Calculated properties

Within r2SCAN, AuMnSb in I-4m2 is found to have a magnetization M of 0.00 μB/atom.

Within PBE, AsBaCsS4 in P21/m is found to have a magnetization M of 0.00 μB/atom.

Within r²SCAN+rVV10, Ar2P2S5 in I-4 is found to have a magnetization M of 0.00 μB/atom.

Within PBE, AgF3K in Pnma is found to have a magnetization M of 0.00 μB/atom.

F5Li5Ni2O2 in I4/mmm was studied in r²SCAN+U, where its magnetization M equals 0.00 μB/atom.

Within PBE, Sc3Al in Pm-3m is found to have a magnetization M of 0.00 μB/atom.

Within HSEsol, SrCaIn4P4 in P-3m1 is found to have a magnetization M of 0.00 μB/atom.

Within r2SCAN, BRh2 in Pnnm is found to have a magnetization M of 0.00 μB/atom.

CoS2Zn in P3m1 was studied in r²SCAN+rVV10, where its magnetization M equals 0.00 μB/atom.

Within r²SCAN+rVV10, Cs5I4Br in P4/mmm is found to have a magnetization M of 0.00 μB/atom.

Mg2ZnBe2Se5 in P1 was studied in r²SCANh, where its magnetization M equals 0.00 μB/atom.

Cl2O11W4 in P6mm was studied in r2SCAN, where its magnetization M equals 0.00 μB/atom.